Calculated properties

Compound & Symmetry & System & Theory & Hole mass (harmonic mean over directions) [m_e] & Mean in-plane stress, positive in tension [GPa] \\
\hline
ZrWO$_{5}$ & Pm, No. 6 & +2% isotropic strain within the (001) plane & r2SCAN meta-GGA & 2.077 & 5.764 \\